Simulation summary

Within RPBE against the same structure relaxed again, rock-salt ZrN in Fm-3m (compare: structure) is found to have an energy in RPBE above the lower structure in its try's report of 5 meV per atom. Within RPBE against the same structure relaxed again, CaB₂O₄(I) (compare: structure) is found to have an energy in RPBE above the lower structure in its try's report of -9 meV per atom. Ta in Im-3m, #229 (compare: structure) was studied in RPBE against the same structure relaxed again, where its energy in RPBE above the lower structure in its try's report equals 9 meV per atom. rock-salt ScS in Fm-3m (compare: structure) was studied in RPBE against the same structure relaxed again, where its energy in RPBE above the lower structure in its try's report equals 19 meV per atom. Within RPBE against the same structure relaxed again, calcite LuBO3 in R-3c (compare: structure) is found to have an energy in RPBE above the lower structure in its try's report of -22 meV per atom. Within RPBE against the same structure relaxed again, LaZnGa in P63/mmc (compare: structure) is found to have an energy in RPBE above the lower structure in its try's report of 20 meV per atom.